First-principles data

Calculations on Zn3BeS4 in P-43m, no. 215 with r²SCAN yield a CBM effective mass of 0.25 m0.

With PBEsol, we obtain for InAlO2 in Pna21 a CBM effective mass of 1.03 m0.

With LDA+U, we obtain for Cu3PSe4 in I-42m, no. 121 (remark: doubtful) a CBM effective mass of 0.10 m0.

With TASK, we obtain for GaZn2PN4 in I-4, no. 82 a CBM effective mass of 0.31 m0.